| compound | symmetry | system | theory | remark | result |
|---|---|---|---|---|---|
| InGa5Se5S | Cm | P = 1 GPa | rVV10 | without LO-TO splitting | maximum zone-center phonon frequency (no LO-TO splitting) 308 cm^-1 |
| GaAl2P3 | P3m1 | P = 0.5 GPa | PET-MAD-S 1.6 (machine-learned potential) | - | mean atomic volume 20 Å3/atom |
| Nb2Ni3Co | R-3m | - | r2SCAN-L | doubtful: it includes the strain energy of another functional's geometry | heat of formation -0.1 eV per atom |
| Zr2Ti2CoIrSi4 | C222 | - | PBEsol | without LO-TO splitting | maximum zone-center phonon frequency (no LO-TO splitting) 527 cm^-1 |
| Ba2Ca8ZnCd | I4/mmm | - | MACE-MPA-0 (machine-learned potential) | - | aggregate shear-wave velocity VS 1.921 km/s; Debye temperature from elastic constants 185.7 K |
| ScTaC2 | R-3m | keeping the YTaC2 lattice | r2SCAN | - | mean distance to the closest neighbouring atom 2.327 angstrom; mean Sc-site bond distance (CN = 6) 2.436 angstrom |
| BaTiAsPS8 | P3 | - | optB88-vdW | - | directionally averaged hole effective mass (harmonic mean) 1.022 m_0 |
| LaAuOSe | P4/nmm | - | HSE06 | doubtful: it includes the strain energy of another functional's geometry | heat of formation -2.0 eV per atom |